First-principles data

Zn2CaTeO6 (space group No. 146) by MACE-MPA-0+D3(BJ) (machine-learned potential) -> lowest zone-center optical phonon frequency (negative if imaginary) 90.75 1/cm
yttrium carbide Y4C3 (space group No. 220) by r2SCAN meta-GGA -> enthalpy of formation -0.5 eV/atom
titanium vanadium iodide TiVI6 (space group No. 162) by rVV10 (remark: not the ground state) -> C13 6.52 GPa, C33 38.67 GPa, C44 4.96 GPa, largest local spin magnetic moment μ_spin 2.269 Bohr magnetons, Hill-averaged Poisson ratio 0.274
Sc4HfTiIr6 intermetallic (space group No. 12), +1% equibiaxial strain in (100), other strain components zero by DFT (PBEsol) -> lowest zone-center optical phonon frequency (negative if imaginary) 59.38 1/cm
BeZnTe2 (space group I-42d) by WC -> hole effective mass m_h* harmonically averaged over directions 0.249 m0
barium neodymium nitride BaNdN (space group No. 129) by MACE-MPA-0 (machine-learned potential) (remark: doubtful: it relaxed to a cell whose proportions differ from the given one's by over 8%) -> atomic volume 34 Å³/atom
Cd2Ag2K2SeS3 (space group No. 1) by r2SCAN meta-GGA -> computed VBM–CBM gap 2.3 eV
BaSr3Hg4In4 intermetallic (space group No. 6) by r2SCAN meta-GGA -> enthalpy of formation -0.6 eV/atom
titanium aluminum carbide Ti2AlC (space group No. 160) by DFT (PBEsol) -> D(E) averaged from about 0.2 eV below to about 0.2 eV above E_F 0.348 states/eV per atom, ⟨v_F⟩ 4.128 10⁵ m/s
CaAuAl6 (space group P4/mmm) by r2SCAN meta-GGA -> room-temperature resistivity 11 μΩ cm
TlPF6 (space group No. 166), +1.6% equibiaxial strain in (0001), other strain components zero by r2SCAN meta-GGA -> lowest zone-center optical phonon frequency (negative if imaginary) -26.53 1/cm, relative permittivity ε_r (electronic contribution, averaged over directions) 2.180, isotropically averaged refractive index n(λ → ∞) 1.477
TaPd intermetallic (space group No. 129), ε_[100] = -0.8%, uniaxial by EAM (force field) (remark: without LO-TO splitting) -> highest phonon wavenumber at q = 0 (without LO–TO splitting) 164 1/cm
hafnium niobium vanadium carbide HfNbV2C4 (space group No. 10), lattice fixed to that of HfNbTi2C4 by rSCAN -> D(E) averaged from about 0.2 eV below to about 0.2 eV above E_F 0.489 states/eV per atom
Sc2CH2 (space group No. 164) by DFT (PBEsol) -> computed VBM–CBM gap 0.0 eV
Se (space group No. 148) by rVV10 (remark: without LO-TO splitting) -> highest phonon wavenumber at q = 0 (without LO–TO splitting) 204 1/cm; vs experimental value: Se (trigonal, P3121): highest zone-centre phonon 29.5 meV (A1 mode, Raman)
t-ZrO2 by DD-RSH-CAM+SOC -> computed lowest direct band-gap energy E_dir 6.878 eV; vs experimental value: ZrO2 (tetragonal, P42/nmc): smallest direct gap 5.87 eV (film, nanostructure, 5 nm layers in Al2O3 nanolaminate, Al2O3 absorption subtracted, optical transmission and reflection)